First-principles data

compound; case; functional; remark; most stable charge state over the full Si bandgap [e]
O interstitial near the interfaces of a HfO2/SiO2/Si(110) gate stack; 1.1 Å into the amorphous HfO2 from interface 3, the second interface of SiO2 with HfO2, bonded to 3 Hf + 1 O at charge 0, bonded to 2 Hf at charge -2; DFT (r2SCAN); "one site in one model; shallow levels aren't counted; its depth differs with its charge"; -2
O dangling bond (backed by one Si) with added F near the interface of SiO2 on Si(001) (model 2); depth in a-SiO2 = 3.8 Å, relative to interface 2; TASK; "one site in one model; shallow levels aren't counted; a lower structure may be missing; the passivant doesn't stay bonded at the defect; the defect moves or rebonds away from this site; its depth differs with its charge"; -1